Task: estimate the ωB97X-D3(BJ) result for the reactant complex (RC) for the insertion reaction MoOCl4 + SiCl2 → MoO(SiCl3)Cl3 in the gas phase (multiplicity = 1).
Answer: length of the Mo–Cl bond that is cleaved in the reaction 2.44 Å, Mayer bond index of the Mo-Cl bond that the reaction cleaves 0.73, molybdenum–silicon distance for the bond that the reaction forms 3.56 Å, Mayer bond index of the Mo-Si bond that the reaction creates 0.04, silicon–chlorine distance for the bond that the reaction forms 2.44 Å and Mayer bond index of the Si-Cl bond that the reaction creates 0.50

Q: What does ωB97X-D3(BJ) give for the gas-phase protolysis MoCl5 + H2O2 → Mo(OOH)Cl4 + HCl?
A: The r(Mo–Cl) of the reacting bond in the first reactant is 2.28 Å, the MBO(Mo–Cl) for the reacting bond in the first reactant is 1.13, the q_Hirshfeld(Mo) in the first reactant is 0.65 e, the reacting H-O bond distance in reactant 2 is 0.97 Å and the H–O Mayer bond order in the second reactant (reacting bond) is 0.98.